Computed values

Formula	Space group	Case	Method	Result
tetragonal Ni3In	I4/mmm	(100)-oriented surface, 3.8 Å thick film	PBEsol+SOC	average DOS within approximately ±0.2 eV of the Fermi level 1.472 states/eV per atom; largest local magnetic moment (spin contribution) 0.488 Bohr magnetons; maximum absolute site-resolved orbital moment m_orb 0.056 Bohr magnetons
hexagonal HfPdGe	P63mc	Pd_Ge^0 center, 36-atom simulation cell	r2SCAN	mean outward relaxation of the nearest neighbours around the defect 0.007 Å; max. displacement of host atoms 0.199 Å
Ta3Ru	Fm-3m	neutral Ta-on-Ru antisite, 32-atom cell, Ru-rich	PET-OMAD-S (machine-learned potential)	formation energy 0.69 eV
orthorhombic AlPS2Se2	P222	Ge_P center (next to 4 Se), substituted fraction x = 1/4	LDA	calculated max. energy gap near EF 1.486 eV; calculated energy separation between the highest filled and lowest empty states 0.000 eV